formula, system, method, remark, result
"amorphous Si2N2O with NH2, OH and NH surface densities of 1.7, 3.4 and 3.4 nm⁻², respectively", "etch step (*N)(*O)2SiF + HF(g) → (*O)2SiF2 + *NH (HF breaking the Si-N back bond), reactive Si (initial bond lengths to F, O, O, N of 1.59, 1.62, 1.62, 1.70 Å), scission of the 1.70 Å bond, 1.18 nm² supercell", r2SCAN+rVV10, "one patch of a glass that a learned potential made; one site of one small amorphous model; the surface is metastable, as it has a lower form", highest occupied level of the slab relative to the vacuum level before reaction -6.01 eV; vacuum-referenced lowest unoccupied eigenvalue of the slab prior to the step -1.52 eV
clean Cu(111) surface, "surface Cu atom (bonded to 9 Cu, and to Ge of the adsorbate; level with the adsorbate-free surface's top heavy atom) beside intact adsorbed GeCl2, θ = 1.14 nm⁻²", r2SCAN+rVV10, "at best metastable, as a reacted form is lower", shortest Cu–Cu bond length 2.49 Å; length of the longest copper–copper bond 2.56 Å; interatomic distance of the Cu-Ge bond (substrate to adsorbate) 2.39 Å
AP-stacked MgCl2-on-PtS2 bilayer in the AbC CbA registry, "site order bottom to top, uppercase = anion, coherently strained layers", HSE06-D3(BJ) on r2SCAN+rVV10 geometries, not checked against measurements, electrostatic potential jump from the vacuum below to the vacuum above 50.5 mV
MoO2(acac)2* → MoO(acac)2* + O* on the Mo(321) surface carrying 5.4 adsorbed Si per nm², "1.67 nm² cell, acac: acetylacetonate", rev-vdW-DF2, this method missed its lab check on clean surfaces' barriers; the clean surface was searched harder than the layer; it binds differently on the clean surface, "transition-state destabilization relative to the clean surface, both energies referenced to the gas (positive = less stable) 2.58 eV"
a-InZnO (In:Zn = 1:1), "Zn atom (bonded to 4 O; to 5 O without the defect; 2.55 Å from the defect) at an O vacancy holding one H (charge +1; as H on metal; the missing O was bonded to 2 In and 2 Zn; nearest metals Zn at 1.9 Å, In at 2.1 Å, Zn at 2.6 Å, In at 3.0 Å and In at 3.6 Å)", r2SCAN, such values missed their lab check; a learned potential made the glass, C_Q (e²qQ/h) of ⁶⁷Zn 20.2 MHz; quadrupolar asymmetry parameter η_Q 0.64
bare Ta(110) surface, "ordered monolayer of the thiol C7H8S (R-SH → RS* + ½ H2, R = benzyl), areal density 3.72 nm⁻², 2-molecule supercell", optB88-vdW on rev-vdW-DF2 geometries, "this kind of calculation missed its lab check; such changes were mostly too negative; noisy by about 0.05 eV; a ring has leant over, and binds through its carbons", WF shift vs. uncoated substrate -1.80 eV
elementary step AlF3* → AlF2* + F* at the Al/Ru-terminated (110) surface of RuAl, -, optB88-vdW//rev-vdW-DF2, the same calculation in rev-vdW-DF2 missed its lab check, barrier height from the adsorbed reactant to the transition state 0.60 eV; saddle-point energy with respect to the gaseous reactant -1.10 eV
decomposition of Ni(CO)4* to Ni(CO)3* + CO* on H-covered Al/Ni-terminated NiAl(110) at 10.7 H/nm², cell cross-section 0.94 nm^2, harmonic transition-state theory on optB88-vdW//rev-vdW-DF2, "the same calculation in rev-vdW-DF2 missed its lab check on clean surfaces' barriers; the saddle has no imaginary mode on a rigid slab; the layer rearranges into a higher form than its reference, and a lower one may exist; any barrier to entering the layer is left out; may be too fast, as any rise to the separated fragments isn't counted", "common logarithm of the reaction probability per surface collision from the gas phase at 300 °C, layer blocking not included -2.4"